First-principles data

HSE06+D3(BJ) predicts that boron monosulfide [P-3m1] has a calculated minimum direct band gap of 4.335 eV.

HSE gives Ba4Li3AgP4 [Imm2] a calculated minimum direct band gap of 1.562 eV.

HSE gives Be$_2$CdSe$_2$Te [Cmc2$_1$] a calculated minimum direct band gap of 2.703 eV.

PBE0 predicts that Bi$_2$AsPSe$_8$ [P1] has a calculated minimum direct band gap of 2.121 eV.

r²SCAN gives anti-K2NiF4-type Ca$_4$As$_2$O a calculated minimum direct band gap of 1.822 eV.

PBEsol0 gives Ba$_4$RhAsBrCl [P2/m] (uniaxially strained by +2% along [010]) a calculated minimum direct band gap of 2.078 eV.

GGA-PBEsol predicts that SrHfV$_2$O$_8$ [C2/m] has a calculated minimum direct band gap of 3.136 eV.

HSE predicts that Mg$_3$CdO$_4$ [Pmmm] (at the lattice parameters of Mg$_3$ZnO$_4$) has a calculated minimum direct band gap of 5.204 eV.